[optB88-vdW//rev-vdW-DF2] SiH3I adsorbed on Si-terminated ZrSi2(021) (axes c < a < b) (remark: the same calculation in rev-vdW-DF2 missed its lab check): chemisorption or physisorption energy (negative if bound) = -0.59 eV, E_form (ref. SiH4(g), HI(g), H2(g)) = -1.26 eV
[ωB97M-V//ωB97X-D3(BJ)] FeOCl⁻ formation by electron attachment to gas-phase FeOCl2 with loss of a neutral chlorine atom (remark: not checked against measurements; unsure, as CCSD(T) disagrees): thermochemical reaction threshold ΔE(0 K) = -0.56 eV
[HISS] hafnium(IV) oxide [Pca21], substitutional tantalum impurity at the hafnium site, net spin 1 μB at charge -4 and 0 μB at charge -5 (remark: an unsure charge correction; such values missed their lab check): photoluminescence linewidth at 0 K for recombination of a valence-band hole with the defect in charge state -5 = 0.46 eV
[r2SCAN-D4/SMD//B3LYP-D4] oxidation of the Si–Ge bond in Si(OSiH3)2(GeH3)-GeH3 (a cluster model of SiGe beneath its native oxide) by HO2⁻ in aqueous solution, 3 further explicit waters, etchant at 1 mol/L, multistep oxidation (remark: this method missed its lab check): ΔGRC relative to isolated reactants (T = 25 °C) = 22.7 kJ mol⁻¹, ΔG(separated reactants → intermediate adduct) at 25 °C = -8.7 kJ mol⁻¹, ΔG‡ of TS2 measured from the separated reactants at 25 °C (Ge–O formation with Si–Ge and O–O scission) = -20.2 kJ mol⁻¹, Gibbs free energy of the product complex relative to the separated reactants at 25 °C = -468.1 kJ mol⁻¹
[r²SCAN] In-Ga-Zn oxide (amorphous, 1:3:2 metal atomic ratio), O atom (bonded to 2 Ga and 1 Zn; 3.91 Å from the defect) at an O vacancy holding one H (charge -1; as H on metal; the missing O was bonded to 1 Ga and 3 Zn; nearest metals Ga at 1.6 Å, Zn at 1.6 Å, Ga at 2.0 Å, Ga at 3.2 Å and Ga at 3.3 Å) (remark: not checked against measurements; a learned potential made the glass; it may ionize in a larger cell; metals trap two of the electrons, and in HSE06 such forms are almost never as stable as charge +1; without the cell's charged background, about 0.2 eV higher per unit of positive charge; with the core hole its sign may differ): O 1s XPS binding energy shift (initial-state approximation) referenced to the mean of all O sites in the defect-free film = -0.54 eV, initial-state ΔBE(O 1s) vs. the same atom without the defect = -0.09 eV
[r2SCAN ΔSCF on r2SCAN+rVV10 geometries] F/a-Al2O3 at 7.2 F atoms nm⁻², surface Al atom (bonded to 3 O and F, and to Cl of the adsorbate; 3.0 Å below the adsorbate-free surface's top heavy atom) beside intact adsorbed TiCl4, coverage 0.90 per nm² (remark: its lab check passed, but had no case like this; one small patch, and a learned potential made the glass; the surface is metastable, as it has a lower form; partly dissociated, with a bond stretched by over 18%; a bond of the surface opens): binding energy offset of the aluminum 2p3/2 photoemission peak from the substrate's own peak = -0.02 eV, Al 2p3/2 initial-state shift vs. the substrate line = 0.04 eV, final-state contribution to the Al 2p3/2 core-level shift relative to the substrate peak = -0.06 eV
[r2SCAN+rVV10] a shorted capacitor of tetragonal (P4mm) BaTiO3 (001) between RuO2-ended SrRuO3(001) electrodes, 17 cation planes thick, ending in BaO, cubic perovskite SrRuO3 strained to fit the film, abrupt single-domain model, with La in place of all the outermost cations at its top interface, polarized away from the top interface, reached by spontaneous reversal from the opposite polarity, planes counted from the interface that the polarization points away from (remark: not checked against measurements): g(EF) for cation layer 1 = 0.076 per eV per cation, g(EF) for cation layer 2 = 0.053 per eV per cation, g(EF) for cation layer 3 = 0.00091 per eV per cation, g(EF) for cation layer 4 = 0.0028 per eV per cation, g(EF) for cation layer 5 = 3.9e-05 per eV per cation, g(EF) for cation layer 6 = 0.00019 per eV per cation
[HSE06 ΔSCF on r2SCAN geometries] In-Ga-Zn oxide (amorphous, 5:1:6 metal atomic ratio), Zn atom (neighbours O at 2.02, 2.06, 2.06, 2.11 and 2.12 Å; nearest metal Zn at 2.81 Å), defect-free, quenched sample 3 (remark: not checked against measurements; a learned potential made the glass): ΔBE(Zn 2p) relative to the Zn mean in the defect-free film = -0.15 eV
[DD-r2SCAN] magnesium monoxide, substitutional sodium impurity at the magnesium site paired with a missing magnesium atom, in its lowest form at each charge (remark: the supercell may bias an open shell's anisotropy; not checked against measurements): lower bound over defect orientations of the formation energy change per unit tensile biaxial strain in the (001) plane, charge -1, Fermi level at VBM = -135 meV/%, upper bound over defect orientations of the formation energy change per unit tensile biaxial strain in the (001) plane, charge -1, Fermi level at VBM = -108 meV/%, strain derivative of the defect formation energy for uniaxial stress along [110] (tensile strain positive), charge state -1, EF at the VBM, minimum over defect orientations = -63 meV/%, formation energy change per unit tensile strain under [110] uniaxial stress, highest value over orientations, q = -1, EF at the valence band maximum = -40 meV/%
[r2SCAN+rVV10] H/Si(100)-(2×1) (1 ML, one H per dimer atom), C atom (in C2HF3O2; bonded to 2 O and C, and to Si of the surface) of reacted CF3COOH (inserted into a surface Si-Si bond), coverage 0.85 per nm² (remark: other products may be lower): shortest C-O bond distance = 1.40 Å, C-O bond length (max) = 1.41 Å, bond length d(C-C) = 1.54 Å, carbon–silicon bond distance to the surface = 1.97 Å, perpendicular height above the outermost heavy atom of the adsorbate-free substrate = 1.5 Å
[r2SCAN+rVV10] normal-density amorphous SiO2 generated by bond switching, reaction Si-O + HF → Si-F + H-O of one molecule with one Si-O bond, at one 1.64 Å bond picked for a low product, with the attacked Si bonded to 4 O, and the leaving O to 2 Si at an angle of 143° to the bond (remark: not checked against measurements; the glass is a bond-switching model): E(pre-reaction complex) − E(empty glass) − E(free molecule) = -0.37 eV
[ωB97M(2)//PBE0-D3(BJ)] gas-phase reaction Zn(tBu)Cl → ZnHCl + Me2C=CH2 (remark: not checked against measurements): Δ‡H at 298 K (one step) = 223.7 kJ mol⁻¹
[r2SCAN+rVV10] polar orthorhombic (Pca21) Hf0.5Zr0.5O2 with Ca on 3.12% of the cation sites and compensating vacancies on 1.56% of the O sites, (111) film at -2% biaxial strain, one quasi-random Zr16Hf15CaO63 cell, uniform polarization reversal with the polar and spacer layers swapping roles: mean anion travel with respect to the cation sublattice = 0.552 Å, effective charge of an anion over its travel = -1.97 e
[LAK on r2SCAN geometries] In-Zn-O in the amorphous phase (In:Zn at. ratio 1:3), O atom (bonded to 4 Zn; 3.77 Å from the defect) at interstitial H (charge -1; as a hydroxyl; nearest metals Zn at 2.2 Å, In at 2.4 Å, Zn at 2.5 Å, In at 2.6 Å and Zn at 2.6 Å) (remark: such values missed their lab check; a learned potential made the glass; it may ionize in a larger cell; metals trap two of the electrons, and in HSE06 such forms are almost never as stable as charge +1; includes a lasting rearrangement of the glass): ¹⁷O quadrupolar coupling constant C_Q = 2.86 MHz
[RPBE//rev-vdW-DF2] the reaction 12 NiSi2(s) + Ni(Me-amd)2(g) → Si3N4(s) + 13 NiSi(s) + 8 SiC(s) + 9 H2(g), Me-amd: N,N'-dimethylacetamidinate (remark: this method missed its lab check, putting depositions too far uphill): ΔE_elec of reaction = -8.28 eV, free energy change of the reaction at 200 °C, 1 bar of each gas = -13.36 eV, free energy change of the reaction at 300 °C, 1 bar of each gas = -14.02 eV, free energy change of the reaction at 400 °C, 1 bar of each gas = -14.69 eV
[r²SCAN] Ga2O3 with an amorphous structure, O atom (bonded to 4 Ga; 3.28 Å from the defect) at an O vacancy (charge +2; the missing O was bonded to 4 Ga; nearest metals Ga at 2.1 Å, Ga at 2.2 Å, Ga at 2.3 Å, Ga at 2.4 Å and Ga at 3.3 Å) (remark: not checked against measurements; a learned potential made the glass; without the cell's charged background, about 0.2 eV higher per unit of positive charge; with the core hole its sign may differ): O 1s XPS binding energy shift (initial-state approximation) referenced to the mean of all O sites in the defect-free film = 0.37 eV, initial-state ΔBE(O 1s) vs. the same atom without the defect = 0.06 eV